Within DFT (r2SCAN), an O atom (bonded to 2 In, 1 Ga and 1 Zn; 2.78 Å from the defect) at an O vacancy (charge +2; the missing O was bonded to 2 In and 2 Zn; nearest metals Zn at 2.3 Å, Zn at 3.1 Å, In at 3.1 Å and In at 3.2 Å) in a-InGaZnO<sub>4</sub> (low density, 5.24 g/cc) (remark: not checked against measurements; a learned potential made the glass; without the cell's charged background, about 0.2 eV higher per unit of positive charge; with the core hole its sign may differ) is found to have an initial-state O 1s core-level shift (CLS) from the mean O binding energy in the defect-free film of 1.14 eV and a ΔE<sub>B</sub>(O 1s, initial state) with respect to the same site in the defect-free cell of -0.01 eV. Within DFT (r2SCAN), an O atom (neighbours Zn at 1.99 Å (which has 4 O), In at 2.09 Å (5 O), In at 2.18 Å (6 O)) in amorphous In-Zn mixed oxide with a molar In-to-Zn ratio of 1:2 (defect-free quenched configuration #1) (remark: not checked against measurements; a learned potential made the glass) is found to have an initial-state O 1s core-level shift (CLS) from the mean O binding energy in the defect-free film of -0.34 eV.